First-principles data

reaction Rh(acac)(cod)* → Rh(cyclo[CH2CH2CHCHCH2CHCHCH])(acac)* + H* on Rh(111) precovered with 5.7 NH per nm², 1.57 nm² cell, acac: acetylacetonate, cod: 1,5-cyclooctadiene | harmonic transition-state theory on RPBE//rev-vdW-DF2 (remark: may be too fast, as any rise to the separated fragments isn't counted; the reactant is unbound in this method, so this means little) | log10 of the forward rate constant in s⁻¹ (200 °C): -26.6 | log10 of the forward rate constant in s⁻¹ (300 °C): -20.1 | log10 of the forward rate constant in s⁻¹ (400 °C): -15.5
a-InGaZnO4 (cooling rate 270 K/ps), O atom (bonded to 1 In, 2 Ga and 1 Zn; 3.56 Å from the defect) at an O vacancy holding two H (charge +2; as one H on metal and a hydroxyl; the missing O was bonded to 1 In, 1 Ga and 2 Zn; nearest metals Ga at 1.8 Å, In at 2.1 Å, Zn at 2.4 Å, Zn at 2.5 Å and In at 3.5 Å) | DFT-r2SCAN (remark: not checked against measurements; a learned potential made the glass; without the cell's charged background, about 0.2 eV higher per unit of positive charge; with the core hole its sign may differ) | initial-state O 1s binding-energy shift (relative to its element's mean in the defect-free film): 0.73 eV | initial-state O 1s binding-energy shift (relative to the same atom without the defect): 0.32 eV
gas-phase reaction SiI3N(C(CH3)(NCH3))(CH3) → CH3NC(CH3)NCH2 + SiHI3 | PBE0-D3(BJ) (remark: the same calculation in ωB97M-V missed its lab check on main-group barriers) | activation enthalpy at 298 K (one step): 231.8 kJ/mol | activation entropy at 298 K and 1 bar (one step): -14 J/(mol K)
gaseous Ir(acac)3, from the crystal with space group P21/c, 4 formula units per primitive cell, hypothetical packing copied from the Cr analogue | rev-vdW-DF2 | dipole moment: 0.02 D | lowest harmonic wavenumber: 32 cm-1 | mean Ir-O bond length: 2.017 Å
anatase TiO2 (space group I41/amd), vacancy of Ti, charge -1, spin 1/2, about Cs symmetry | DFT-HSE06 (remark: this charge is never the stable one; the state is in doubt) | net spin on all the O atoms: 1.02 electrons | net spin on all the Ti atoms: -0.02 electrons
conversion of adsorbed IrCl3 and adsorbed boron into adsorbed IrCl2 and adsorbed BCl on Ir(111) | harmonic transition-state theory on r²SCAN+rVV10//rev-vdW-DF2 (remark: the same calculation in rev-vdW-DF2 missed its lab check on barriers; a bond is so stretched that an adsorbate may be little more than its pieces) | log10 of the backward rate constant in s⁻¹ (300 °C, per site at unit coverages): -1.8
CO2 on trimethylsilylated α-cristobalite SiO2(101) (2.4 OSiMe3 and 2.4 OH per nm²), coverage 0.61 per nm², intact | r²SCAN+rVV10 (remark: one of several forms of this termination; at best metastable, as a reacted form is lower in r2SCAN+rVV10) | shortest hydrogen bond (O-H···O, from the surface's H to the acceptor): 2.08 Å | largest change in C-O bond length on adsorption: 0.001 Å
surface reaction SiH2OC(CH3)(CHC(CH3)(O))(ads) → acac(ads) + SiH2(ads) on NiSi2(111) with Si termination, acac: acetylacetonate | rev-vdW-DF2 | O-Si distance in the transition state (breaking bond): 2.66 Å | magnitude of the transition state's imaginary frequency (rigid slab): 40 cm-1 | net Bader charge on the adsorbate in the transition state: -0.54 e | zero-point correction to the forward barrier: -0.06 eV
HfO2(-111) (monoclinic, hydroxylated, 2.3 terminal OH nm⁻² + 2.3 bridging OH nm⁻²), C atom (bonded to O and 2 C, and to O of the surface) of intact adsorbed hexafluoroacetylacetone (enol), coverage 0.76 per nm² | r²SCAN on r²SCAN+rVV10 geometries (remark: at best metastable, as a reacted form is lower; a bond of the surface opens) | Bader charge of C (ground state): 1.17 e | Bader charge of C (with the core hole, counting its charge): 0.03 e | adsorbate's gain of Bader electrons with the core hole (which overstates the charge transfer): 0.67
amorphous Ga-Zn-O with Ga:Zn = 1:1, O atom (neighbours Zn at 1.97 Å (which has 4 O), Ga at 1.99 Å (3 O), Ga at 2.01 Å (4 O), Zn at 2.11 Å (4 O); 4.8 Å from the defect) at an O vacancy holding one H (charge 0; as H on metal; the missing O was bonded to 2 Ga and 1 Zn; nearest metals Ga at 1.8 Å, Zn at 2.0 Å, Ga at 2.9 Å, Zn at 3.0 Å and Zn at 3.1 Å) | LAK on r²SCAN geometries (remark: a learned potential made the glass; this form is never the stable one in HSE06) | net s spin on the atom (in its PAW sphere): 0.008 electrons | net p spin on the atom (in its PAW sphere): 0.059 electrons
clean Cu(111) vs. amorphous HfO2 with 6.7 OH/nm², initial uptake of bis(cyclopentadienyl)dimethylhafnium after the inhibitor trimethoxy(propyl)silane (100 Pa; a full layer wherever it stays), precursor at 10 Pa | transition-state theory on r²SCAN+rVV10 (no better than guessing on published processes) (remark: this method missed its lab check on sticking probabilities; first steps on ideal surfaces, not a film's selectivity; one patch of a glass that a learned potential made; the limits are for a further step that takes 1 s or no time; this approach missed its lab check on selectivity) | lower limit of log10 of the uptake rate on Cu(111) over that on HfO2 (150 °C): 35.7 | upper limit of log10 of the uptake rate on Cu(111) over that on HfO2 (150 °C): 40.4
2H-WS2 (P63/mmc) with Nb on 4.17% of the W sites (7.7×10²⁰ cm⁻³), bulk layered crystal, periodic array of neutral dopants, at the undoped r2SCAN+rVV10 lattice, no spin-orbit coupling | HSE06 on r²SCAN+rVV10 geometries (remark: this method missed its lab check) | optical effective mass of the holes: 0.728 m_e | unscreened plasma energy: 1.20 eV
Si2H6 adsorbed on Cu(111) | rev-vdW-DF2 (remark: an adsorbate has partly split) | shortest bond from adsorbate Si to surface Cu: 2.36 Å | shortest bond from adsorbate H to surface Cu: 1.73 Å | longest Si-H bond length within the adsorbate: 1.61 Å | Si-Si bond length within the adsorbate: 2.90 Å
SiO2/Si(001) (model 3), Si atom (bonded to 1 O at 1.61 Å, 1 F at 1.62 Å and 2 Si at 2.30 to 2.31 Å; bonded to the added F; 2.6 Å into the Si from the interface) at a regular Si-Si bond with added 2 F (charge 0; 0.6 Å into the Si from the interface) in a stack | r²SCAN ΔSCF on HSE06 geometries (remark: atoms' shifts narrowly missed their lab check; one small model of the interface; atoms move off their sites; the frozen core made Si's shifts 12% too large in test molecules) | core-level Si 2p binding-energy shift (relative to the mean line inside the Si without the defect): 1.79 eV
fluorinated monoclinic ZrO2(-111) (restructured, F-bearing) after a surface uptake of 0.8 HF nm⁻², removal of one surface atom as ZrF4(g), 1.33 nm² cell | RPBE//r²SCAN+rVV10 (remark: not checked against measurements; a rebuilt layer, which a real surface needn't reach; an upper bound) | removal energy (at the easiest site found, with any ligands taken from the surface): 0.01 eV
a-InGaZnO (In:Ga:Zn = 1:1:2), Ga atom (bonded to 4 O; 3.69 Å from the defect) at interstitial H (charge +1; as a hydroxyl; nearest metals Zn at 2.3 Å, Zn at 2.6 Å, Zn at 2.6 Å, In at 2.7 Å and In at 2.8 Å) | DFT-r2SCAN (remark: not checked against measurements; a learned potential made the glass; without the cell's charged background, about 0.2 eV higher per unit of positive charge; with the core hole its sign may differ) | initial-state Ga 1s binding-energy shift (relative to its element's mean in the defect-free film): 0.15 eV | initial-state Ga 1s binding-energy shift (relative to the same atom without the defect): 0.03 eV